With optB88-vdW//rev-vdW-DF2, we obtain for the reaction Hf(N(CH3)2)3Cp(g) + 1/2 Si2Cl6(g) → HfSi(s) + 4 C2H4(g) + 3 HCN(g) + 1/2 H2(g) + 3 HCl(g) (remark: this method missed its lab check, putting depositions too far uphill) a ΔE_elec of reaction of 10.60 eV, a free energy change of the reaction at 200 °C, 1 bar of each gas of 3.22 eV, a free energy change of the reaction at 300 °C, 1 bar of each gas of 1.88 eV and a free energy change of the reaction at 400 °C, 1 bar of each gas of 0.54 eV.
Calculations on the reaction Ru(cymene)(chd)(g) + 5/2 (CH3)3CNH2(g) → Ru(s) + 47/4 C2H4(g) + 5/2 HCN(g) (chd: 1,3-cyclohexadiene, cymene: p-cymene) with optB88-vdW//rev-vdW-DF2 (remark: this method missed its lab check, putting depositions too far uphill) yield a ΔE_elec of reaction of 12.62 eV, a free energy change of the reaction at 200 °C, 1 bar of each gas of 2.85 eV, a free energy change of the reaction at 300 °C, 1 bar of each gas of 1.05 eV and a free energy change of the reaction at 400 °C, 1 bar of each gas of -0.73 eV.
With optB88-vdW//rev-vdW-DF2, we obtain for the reaction 1/2 [CoCl2]2(g) + SiH4(g) → Co(s) + SiCl2(g) + 2 H2(g) (remark: this method missed its lab check, putting depositions too far uphill) a ΔE_elec of reaction of -0.79 eV, a free energy change of the reaction at 200 °C, 1 bar of each gas of -1.65 eV, a free energy change of the reaction at 300 °C, 1 bar of each gas of -1.81 eV and a free energy change of the reaction at 400 °C, 1 bar of each gas of -1.98 eV.
With RPBE//rev-vdW-DF2, we obtain for the reaction 2 NiCp2(g) + 13/4 [AlH(CH3)2]2(g) → Ni2Al3(s) + 7/2 Al(CH3)3(g) + 4 CpH(g) + 5/2 CH4(g) (remark: this method missed its lab check, putting depositions too far uphill) a ΔE_elec of reaction of -4.90 eV, a free energy change of the reaction at 200 °C, 1 bar of each gas of -7.72 eV, a free energy change of the reaction at 300 °C, 1 bar of each gas of -8.35 eV and a free energy change of the reaction at 400 °C, 1 bar of each gas of -8.96 eV.
With r2SCAN+rVV10//rev-vdW-DF2, we obtain for the reaction WCl6(g) + 2 (CH3)2NNH2(g) → W(s) + 2 CH3NCH2(g) + N2(g) + 6 HCl(g) (remark: this method missed its lab check, putting depositions too far uphill) a ΔE_elec of reaction of 2.62 eV, a free energy change of the reaction at 200 °C, 1 bar of each gas of -2.43 eV, a free energy change of the reaction at 300 °C, 1 bar of each gas of -3.31 eV and a free energy change of the reaction at 400 °C, 1 bar of each gas of -4.19 eV.
With rev-vdW-DF2, we obtain for the reaction 5 Ni(tmeda)Cl2(g) + 13/2 [Al(N(CH3)2)3]2(g) → Ni5Al3(s) + 10 Al(N(CH3)2)2Cl(g) + 5 tmeda(g) + 19 CH3NCH2(g) + 19/2 H2(g) (tmeda: tetramethylethylenediamine) (remark: this method missed its lab check, putting depositions too far uphill) a ΔE_elec of reaction of 27.22 eV, a free energy change of the reaction at 200 °C, 1 bar of each gas of -3.12 eV, a free energy change of the reaction at 300 °C, 1 bar of each gas of -8.55 eV and a free energy change of the reaction at 400 °C, 1 bar of each gas of -13.98 eV.
Calculations on the reaction 1/2 [Cu(Me-amd)]2(g) + 1/8 O2(g) → Cu(s) + 3/4 HMe-amd(g) + 1/4 CH3NC(CH3)NCO(g) (HMe-amd: N,N'-dimethylacetamidine, Me-amd: N,N'-dimethylacetamidinate) with r2SCAN+rVV10//rev-vdW-DF2 (remark: this method missed its lab check, putting depositions too far uphill) yield a ΔE_elec of reaction of -0.92 eV, a free energy change of the reaction at 200 °C, 1 bar of each gas of -1.31 eV, a free energy change of the reaction at 300 °C, 1 bar of each gas of -1.39 eV and a free energy change of the reaction at 400 °C, 1 bar of each gas of -1.47 eV.
Calculations on the reaction Mo(CH2CHCH2)Cp(CO)2(g) + 7 N2H4(g) → Mo(s) + CH3CHCH2(g) + 5 HCN(g) + 2 CO(g) + 9 NH3(g) with RPBE//rev-vdW-DF2 (remark: this method missed its lab check, putting depositions too far uphill) yield a ΔE_elec of reaction of -3.33 eV, a free energy change of the reaction at 200 °C, 1 bar of each gas of -10.99 eV, a free energy change of the reaction at 300 °C, 1 bar of each gas of -12.40 eV and a free energy change of the reaction at 400 °C, 1 bar of each gas of -13.81 eV.
With optB88-vdW//rev-vdW-DF2, we obtain for Ni(CH2CHCH2)2 (g) + 12 N2O (g) = Ni (s) + 6 CO2 (g) + 5 H2 (g) + 12 N2 (g) (remark: this method missed its lab check, putting depositions too far uphill) a ΔE_elec of reaction of -29.00 eV, a free energy change of the reaction at 200 °C, 1 bar of each gas of -36.77 eV, a free energy change of the reaction at 300 °C, 1 bar of each gas of -38.11 eV and a free energy change of the reaction at 400 °C, 1 bar of each gas of -39.49 eV.
With RPBE//rev-vdW-DF2, we obtain for the reaction Co(acac)2(g) + 2 SiH3CH3(g) → CoSi2(s) + 8/5 CH2CCCCH2(g) + 4 CO(g) + 49/5 H2(g) (acac: acetylacetonate) (remark: this method missed its lab check, putting depositions too far uphill) a ΔE_elec of reaction of 10.98 eV, a free energy change of the reaction at 200 °C, 1 bar of each gas of 1.08 eV, a free energy change of the reaction at 300 °C, 1 bar of each gas of -0.58 eV and a free energy change of the reaction at 400 °C, 1 bar of each gas of -2.27 eV.
With optB88-vdW//rev-vdW-DF2, we obtain for the reaction Cu(acac)2(g) + 3 Al(C2H5)3(g) → CuAl(s) + 2 Al(C2H5)2(acac)(g) + 5 C2H4(g) + 5/2 H2(g) (acac: acetylacetonate) (remark: this method missed its lab check, putting depositions too far uphill) a ΔE_elec of reaction of -1.30 eV, a free energy change of the reaction at 200 °C, 1 bar of each gas of -5.07 eV, a free energy change of the reaction at 300 °C, 1 bar of each gas of -5.72 eV and a free energy change of the reaction at 400 °C, 1 bar of each gas of -6.37 eV.
With optB88-vdW//rev-vdW-DF2, we obtain for the reaction Pt(CH3)3Cp(g) + 23/2 O2(g) → Pt(s) + 8 CO2(g) + 7 H2O(g) (remark: this method missed its lab check, putting depositions too far uphill) a ΔE_elec of reaction of -49.18 eV, a free energy change of the reaction at 200 °C, 1 bar of each gas of -50.06 eV, a free energy change of the reaction at 300 °C, 1 bar of each gas of -50.31 eV and a free energy change of the reaction at 400 °C, 1 bar of each gas of -50.57 eV.
Calculations on the reaction Ti(CH3CH(CH3)O)4(g) + 2 SiHCl3(g) → TiSi2(s) + 4 CH3C(CH3)O(g) + 6 HCl(g) with RPBE//rev-vdW-DF2 (remark: this method missed its lab check, putting depositions too far uphill) yield a ΔE_elec of reaction of 8.67 eV, a free energy change of the reaction at 200 °C, 1 bar of each gas of 2.89 eV, a free energy change of the reaction at 300 °C, 1 bar of each gas of 1.84 eV and a free energy change of the reaction at 400 °C, 1 bar of each gas of 0.79 eV.
Calculations on the reaction Hf(CH3O)(MeCp)2(CH3)(g) + 2 SiH4(g) → HfSi2(s) + cyclo[C(CH2)CHCHCHCH](g) + 7/2 C2H2(g) + CO(g) + 15/2 H2(g) with rev-vdW-DF2 (remark: this method missed its lab check, putting depositions too far uphill) yield a ΔE_elec of reaction of 12.94 eV, a free energy change of the reaction at 200 °C, 1 bar of each gas of 5.23 eV, a free energy change of the reaction at 300 °C, 1 bar of each gas of 3.88 eV and a free energy change of the reaction at 400 °C, 1 bar of each gas of 2.51 eV.
With rev-vdW-DF2, we obtain for the reaction CoCp2(g) + SiCl4(g) + 3 H2(g) → CoSi(s) + 2 CpH(g) + 4 HCl(g) (remark: this method missed its lab check, putting depositions too far uphill) a ΔE_elec of reaction of 1.39 eV, a free energy change of the reaction at 200 °C, 1 bar of each gas of 0.64 eV, a free energy change of the reaction at 300 °C, 1 bar of each gas of 0.45 eV and a free energy change of the reaction at 400 °C, 1 bar of each gas of 0.27 eV.
Calculations on the reaction Rh(C2H4)2(acac)(g) + 7/2 N2H4(g) → Rh(s) + 7 HCN(g) + 2 CO(g) + 11 H2(g) (acac: acetylacetonate) with rev-vdW-DF2 (remark: this method missed its lab check, putting depositions too far uphill) yield a ΔE_elec of reaction of 11.25 eV, a free energy change of the reaction at 200 °C, 1 bar of each gas of -1.90 eV, a free energy change of the reaction at 300 °C, 1 bar of each gas of -4.03 eV and a free energy change of the reaction at 400 °C, 1 bar of each gas of -6.18 eV.
Calculations on the reaction 2/7 Mo5Si3(s) + Si2H6(g) → 10/7 MoSi2(s) + 3 H2(g) with RPBE//rev-vdW-DF2 (remark: not checked against measurements) yield a ΔE_elec of reaction of -1.24 eV, a free energy change of the reaction at 200 °C, 1 bar of each gas of -2.17 eV, a free energy change of the reaction at 300 °C, 1 bar of each gas of -2.34 eV and a free energy change of the reaction at 400 °C, 1 bar of each gas of -2.51 eV.
Calculations on the reaction 2 MoOCl4(g) + 3 N2H4(g) → Mo2N(s) + 5/2 N2(g) + 8 HCl(g) + 2 H2O(g) with optB88-vdW//rev-vdW-DF2 (remark: this method missed its lab check, putting depositions too far uphill) yield a ΔE_elec of reaction of 0.17 eV, a free energy change of the reaction at 200 °C, 1 bar of each gas of -5.76 eV, a free energy change of the reaction at 300 °C, 1 bar of each gas of -6.77 eV and a free energy change of the reaction at 400 °C, 1 bar of each gas of -7.79 eV.
Calculations on the reaction Ni(iPr-amd)2(g) + 2 SiH4(g) → NiSi2(s) + 2 CH3CH(CH3)NCHCH3(g) + 2 CH3CN(g) + C2H2(g) + 6 H2(g) (iPr-amd: N,N'-diisopropylacetamidinate) with r2SCAN+rVV10//rev-vdW-DF2 (remark: this method missed its lab check, putting depositions too far uphill) yield a ΔE_elec of reaction of 4.55 eV, a free energy change of the reaction at 200 °C, 1 bar of each gas of -1.95 eV, a free energy change of the reaction at 300 °C, 1 bar of each gas of -3.10 eV and a free energy change of the reaction at 400 °C, 1 bar of each gas of -4.27 eV.
Calculations on the reaction Ni2Al3(s) + Ni(CH2CHCH2)2(g) → 3 NiAl(s) + 7/2 C(s) + 5/2 CH4(g) with rev-vdW-DF2 (remark: this method missed its lab check, putting depositions too far uphill) yield a ΔE_elec of reaction of -4.69 eV, a free energy change of the reaction at 200 °C, 1 bar of each gas of -5.51 eV, a free energy change of the reaction at 300 °C, 1 bar of each gas of -5.67 eV and a free energy change of the reaction at 400 °C, 1 bar of each gas of -5.83 eV.
With r2SCAN+rVV10//rev-vdW-DF2, we obtain for the reaction 7 AlH3(N(CH3)3)(g) + 3 [CuI]3(g) → Cu9Al4(s) + 3 AlI3(g) + 7 N(CH3)3(g) + 21/2 H2(g) (remark: this method missed its lab check, putting depositions too far uphill) a ΔE_elec of reaction of -11.13 eV, a free energy change of the reaction at 200 °C, 1 bar of each gas of -17.02 eV, a free energy change of the reaction at 300 °C, 1 bar of each gas of -18.16 eV and a free energy change of the reaction at 400 °C, 1 bar of each gas of -19.31 eV.
With optB88-vdW//rev-vdW-DF2, we obtain for the reaction Ir(hfac)(CO)2(g) + chd(g) → Ir(s) + 7/6 C6H6(g) + 2 CF3CHO(g) + 2 CO(g) (chd: 1,3-cyclohexadiene, hfac: hexafluoroacetylacetonate) (remark: this method missed its lab check, putting depositions too far uphill) a ΔE_elec of reaction of 1.83 eV, a free energy change of the reaction at 200 °C, 1 bar of each gas of -0.90 eV, a free energy change of the reaction at 300 °C, 1 bar of each gas of -1.41 eV and a free energy change of the reaction at 400 °C, 1 bar of each gas of -1.92 eV.
Calculations on the net deposition reaction Mo(PF3)6 (g) + 2 SiH3N(CH3)2 (g) -> MoSi2 (s) + 6 PF3 (g) + 2 CH3NCH2 (g) + 4 H2 (g) with rev-vdW-DF2 (remark: this method missed its lab check, putting depositions too far uphill) yield a ΔE_elec of reaction of 4.21 eV, a free energy change of the reaction at 200 °C, 1 bar of each gas of -2.93 eV, a free energy change of the reaction at 300 °C, 1 bar of each gas of -4.23 eV and a free energy change of the reaction at 400 °C, 1 bar of each gas of -5.52 eV.
With RPBE//rev-vdW-DF2, we obtain for the reaction TiI4(g) + 7/3 SiH3CH3(g) → TiSi(s) + 4/3 SiI3CH3(g) + 3 H2(g) + CH4(g) (remark: this method missed its lab check, putting depositions too far uphill) a ΔE_elec of reaction of 0.01 eV, a free energy change of the reaction at 200 °C, 1 bar of each gas of -0.84 eV, a free energy change of the reaction at 300 °C, 1 bar of each gas of -1.00 eV and a free energy change of the reaction at 400 °C, 1 bar of each gas of -1.18 eV.